Computed values

* zinc-blende GaAs (F-43m), As on Ga's site next to O on As's site, charge -1: r²SCAN ⟨q<sub>Bader</sub>⟩ over 2 As atoms at 4.0 Å from the defect centre -0.68 e, ⟨q<sub>Bader</sub>⟩ over 2 As atoms at 4.1 Å from the defect centre -0.67 e, Bader partial charge q on one arsenic atom lying 4.2 Å from the defect center -0.63 e, ⟨q<sub>Bader</sub>⟩ over 2 Ga atoms at 4.4 Å from the defect centre 0.65 e, ⟨q<sub>Bader</sub>⟩ over 2 Ga atoms at 4.5 Å from the defect centre 0.65 e, ⟨q<sub>Bader</sub>⟩ over 2 As atoms at 4.6 Å from the defect centre -0.67 e